Task: estimate the MS1 result for a (10-10) film of TiCu2 (about 7 Å thick).
Answer: near-Fermi-level density of states (DOS, window half-width ≈ 0.2 eV) 0.947 states/eV per atom

Q: What does DFT-LDA give for the (101) face of Ta$_{2}$VMo$_{3}$ [#123] (9.0 Å film)?
A: The near-Fermi-level density of states (DOS, window half-width ≈ 0.2 eV) is 0.870 states/eV per atom.

Q: What does HSE06 hybrid DFT give for the (11-20) surface of Sc2C [P-3m1] (11.5 Å film)?
A: The near-Fermi-level density of states (DOS, window half-width ≈ 0.2 eV) is 0.494 states/eV per atom.

Task: estimate the HSE06 hybrid DFT result for a (110) film of MgZr$_{2}$Pt (about 12 Å thick, with In for the outermost Mg).
Answer: near-Fermi-level density of states (DOS, window half-width ≈ 0.2 eV) 0.496 states/eV per atom

Task: estimate the HSE06 hybrid DFT result for the (110) face of AuCu$_{2}$Zn [#47] (17.4 Å film).
Answer: near-Fermi-level density of states (DOS, window half-width ≈ 0.2 eV) 0.243 states/eV per atom

Q: What does HSE06 hybrid DFT give for the (001) surface of MgYGe [I4/mmm] (22.7 Å film)?
A: The near-Fermi-level density of states (DOS, window half-width ≈ 0.2 eV) is 0.248 states/eV per atom.

Q: What does r2SCAN meta-GGA give for the (11-20) face of NiCu$_{3}$ [#166] (5.0 Å film)?
A: The near-Fermi-level density of states (DOS, window half-width ≈ 0.2 eV) is 0.572 states/eV per atom, the spin polarisation near the Fermi level is -29.96 % and the maximum local spin moment is 0.735 Bohr magnetons.

Q: What does DFT (PBEsol) give for the (10-10) face of Ba$_{2}$MgSn$_{6}$ [#164] (18.0 Å film) (remark: doubtful)?
A: The near-Fermi-level density of states (DOS, window half-width ≈ 0.2 eV) is 0.370 states/eV per atom.

Q: What does BEEF-vdW give for a (0001) film of RuIr2Co2 (about 10 Å thick (on the ordered crystal's own axes), with Cu for the outermost Ir)?
A: The near-Fermi-level density of states (DOS, window half-width ≈ 0.2 eV) is 1.182 states/eV per atom, the spin polarisation near the Fermi level is -35.46 % and the maximum local spin moment is 1.396 Bohr magnetons.

Q: What does DFT (PBEsol) give for the (111) face of body-centered cubic sodium (4.8 Å film) (remark: doubtful)?
A: The near-Fermi-level density of states (DOS, window half-width ≈ 0.2 eV) is 0.545 states/eV per atom.

Task: estimate the DFT (PBEsol) result for a (100) film of CuFeSb (about 8 Å thick, with Au for the outermost Cu).
Answer: near-Fermi-level density of states (DOS, window half-width ≈ 0.2 eV) 0.622 states/eV per atom, spin polarisation near the Fermi level -33.30 % and maximum local spin moment 2.498 Bohr magnetons

Q: What does DFT (PBEsol) give for the (110) face of TaRuCoZn [#216] (16.9 Å film)?
A: The near-Fermi-level density of states (DOS, window half-width ≈ 0.2 eV) is 0.449 states/eV per atom.

Q: What does SCAN+rVV10 give for a sheet of Hf$_{3}$TiBi$_{4}$ [#59] (2 layers) (remark: doubtful)?
A: The near-Fermi-level density of states (DOS, window half-width ≈ 0.2 eV) is 0.584 states/eV per atom.

Q: What does DFT (PBEsol) give for HfPd2Au6 [C2/m]?
A: The near-Fermi-level density of states (DOS, window half-width ≈ 0.2 eV) is 0.338 states/eV per atom.

Task: estimate the r2SCAN+SOC result for hexagonal tantalum disilicide.
Answer: near-Fermi-level density of states (DOS, window half-width ≈ 0.2 eV) 0.307 states/eV per atom

Q: What does HSE12s give for the (010) face of Sc$_{7}$Co$_{2}$S$_{2}$ [#44] (20.3 Å film)?
A: The near-Fermi-level density of states (DOS, window half-width ≈ 0.2 eV) is 0.555 states/eV per atom.

Q: What does r2SCAN meta-GGA give for the (110) face of Au$_{2}$AgZn [#123] (6.3 Å film) (remark: doubtful)?
A: The near-Fermi-level density of states (DOS, window half-width ≈ 0.2 eV) is 0.288 states/eV per atom.

Task: estimate the rVV10 result for the (100) face of YbGa$_{2}$Al$_{2}$ [#139] (6.2 Å film) (remark: doubtful).
Answer: near-Fermi-level density of states (DOS, window half-width ≈ 0.2 eV) 0.525 states/eV per atom

Task: estimate the DFT (PBEsol) result for the (110) face of MgPtNiAl [#216] (4.3 Å film) (remark: doubtful).
Answer: near-Fermi-level density of states (DOS, window half-width ≈ 0.2 eV) 0.556 states/eV per atom

Q: What does vdW-DF-cx give for a (100) film of HfNb$_{2}$Si$_{2}$ (about 10 Å thick (on the ordered crystal's own axes), with Ta for the outermost Nb)?
A: The near-Fermi-level density of states (DOS, window half-width ≈ 0.2 eV) is 0.696 states/eV per atom.

Task: estimate the r2SCAN meta-GGA result for In$_{4}$SnTe$_{5}$ [#139].
Answer: near-Fermi-level density of states (DOS, window half-width ≈ 0.2 eV) 0.481 states/eV per atom

Q: What does HSE06 hybrid DFT give for Sc2HfPd3Ge3 [Amm2]?
A: The near-Fermi-level density of states (DOS, window half-width ≈ 0.2 eV) is 0.419 states/eV per atom.

Q: What does HSE06 hybrid DFT give for the (100) face of Co$_{2}$Pt [#62] (5.1 Å film) (remark: doubtful: the cells may be in different spin or electronic states, so their differences needn't come from the stated change)?
A: The near-Fermi-level density of states (DOS, window half-width ≈ 0.2 eV) is 0.325 states/eV per atom, the spin polarisation near the Fermi level is -0.35 % and the maximum local spin moment is 2.307 Bohr magnetons.

Task: estimate the HSEsol result for the (101) face of CaLa$_{4}$Y [#123] (10.7 Å film).
Answer: near-Fermi-level density of states (DOS, window half-width ≈ 0.2 eV) 1.163 states/eV per atom